First-principles data

AgCuSe2 [C2/m], neutral Ag vacancy, Ag-rich by r2SCAN -> defect formation enthalpy ΔH$_{f}$ 0.80 eV
rock salt lanthanum monoselenide, neutral vacancy on the La sublattice (VLa), La-rich conditions by r2SCAN -> defect formation enthalpy ΔH$_{f}$ 1.98 eV
BiMg$_{2}$O$_{4}$ [#227], neutral vacancy on the Bi sublattice (VBi), Bi-rich conditions by r2SCAN -> defect formation enthalpy ΔH$_{f}$ 5.62 eV
CuCd2AlTe4 [I-42m], neutral Cd vacancy, Cd-rich by r2SCAN -> defect formation enthalpy ΔH$_{f}$ 2.09 eV
SiTe [Cmc21], neutral Te vacancy, Te-rich by r2SCAN -> defect formation enthalpy ΔH$_{f}$ 1.67 eV
MgTi$_{3}$N [#221], neutral vacancy on the N sublattice (VN), N-rich conditions by r2SCAN -> defect formation enthalpy ΔH$_{f}$ 4.82 eV
Mg2HgZnSe4 [I-42m], neutral Se vacancy, Se-rich by r2SCAN+rVV10 -> defect formation enthalpy ΔH$_{f}$ 2.62 eV
double perovskite La$_{2}$MgGeO$_{6}$, neutral vacancy on the Mg sublattice (VMg), Mg-rich conditions by r2SCAN -> defect formation enthalpy ΔH$_{f}$ 8.99 eV
Zr$_{4}$NbC$_{5}$ [#166], neutral vacancy on the C sublattice (VC), C-rich conditions by r2SCAN -> defect formation enthalpy ΔH$_{f}$ 0.48 eV
Ag$_{2}$Al$_{2}$Te$_{3}$S [#5], neutral vacancy on the Ag sublattice (VAg), Ag-rich conditions by r2SCAN+rVV10 -> defect formation enthalpy ΔH$_{f}$ 0.65 eV
ZrNb3C4 [R-3m], neutral C vacancy, C-rich by r2SCAN -> defect formation enthalpy ΔH$_{f}$ 0.02 eV
Zr3TlS [Cmcm], neutral S vacancy, S-rich by r2SCAN -> defect formation enthalpy ΔH$_{f}$ 4.40 eV
Cd$_{3}$BeS$_{4}$ [#121], neutral vacancy on the Cd sublattice (VCd), Cd-rich conditions by r2SCAN+rVV10 -> defect formation enthalpy ΔH$_{f}$ 3.95 eV
AgCuHgGeS$_{4}$ [#82], neutral vacancy on the S sublattice (VS), S-rich conditions by r2SCAN -> defect formation enthalpy ΔH$_{f}$ 1.71 eV
rhombohedral LaNiO$_{3}$, neutral vacancy on the O sublattice (VO), O-rich conditions by r2SCAN -> defect formation enthalpy ΔH$_{f}$ 2.38 eV
Na$_{2}$Pd$_{3}$Tl [#166], neutral vacancy on the Pd sublattice (VPd), Pd-rich conditions by r2SCAN -> defect formation enthalpy ΔH$_{f}$ 1.03 eV
Y$_{2}$IrGa$_{8}$ [#123], neutral vacancy on the Y sublattice (VY), Y-rich conditions by r2SCAN -> defect formation enthalpy ΔH$_{f}$ 2.90 eV
Na$_{2}$Pt$_{3}$Sb [#166], neutral vacancy on the Pt sublattice (VPt), Pt-rich conditions by r2SCAN -> defect formation enthalpy ΔH$_{f}$ 1.22 eV
Cd$_{3}$BeSe$_{4}$ [#121], neutral vacancy on the Cd sublattice (VCd), Cd-rich conditions by r2SCAN+rVV10 -> defect formation enthalpy ΔH$_{f}$ 3.53 eV
SrMg$_{2}$Ga$_{2}$N$_{4}$ [#83], neutral vacancy on the Ga sublattice (VGa), Ga-rich conditions by r2SCAN -> defect formation enthalpy ΔH$_{f}$ 6.15 eV
HfO2 [Pca21], neutral Hf vacancy, Hf-rich by r2SCAN -> defect formation enthalpy ΔH$_{f}$ 15.85 eV
KAgSe [P4/nmm], neutral Ag vacancy, Ag-rich by r2SCAN+rVV10 -> defect formation enthalpy ΔH$_{f}$ 0.68 eV
BiIn4Se3 [I4/mmm], neutral In vacancy, In-rich by r2SCAN+rVV10 -> defect formation enthalpy ΔH$_{f}$ 0.30 eV
beta-MnO2 [P42/mnm], neutral O vacancy, O-rich by r2SCAN -> defect formation enthalpy ΔH$_{f}$ 3.06 eV